DFT results

Q: What does r²SCAN give for a single oxygen vacancy near the interface between (100)-oriented orthorhombic Hf0.5Zr0.5O2 and the amorphous SiO2 beneath it (3.3 Å into the amorphous SiO2 from interface 2, at a site bonded to 2 Si, Fermi level at the VBM of orthorhombic Hf0.5Zr0.5O2, against O2 molecules) (remark: one site in one model; not checked against measurements)?
A: The formation energy (charge +2) is 4.27 eV, the formation energy (charge +1) is 5.49 eV and the formation energy (charge 0) is 5.60 eV.

Task: estimate the rev-vdW-DF2 result for BHCl adsorbed on the Ru(0001) surface (remark: this method missed its lab check).
Answer: formation energy (against BH3(g), HCl(g) and H2(g)) -2.96 eV